Computed values

With PBE0-D3(BJ)/SMD//B3LYP-D4, we obtain for Si–N bond cleavage in Si(NH2)3-N(SiH3)2 (a silicon nitride cluster model) by HF2⁻ with NH4⁺ in aqueous solution (with 3 extra water molecules treated explicitly, 1 mol L⁻¹ preassembled etchant, via an associative pathway) (remark: this method missed its lab check) a Gibbs energy change from the separated reactants to the first intermediate (adduct) at 25 °C of -29.6 kJ mol⁻¹, a Gibbs free energy of the second transition state (H transfer) relative to the separated reactants at 25 °C of -19.0 kJ mol⁻¹ and a Gibbs free energy of TS3 (Si-F bond formation) relative to the separated reactants at 25 °C of -2.3 kJ mol⁻¹.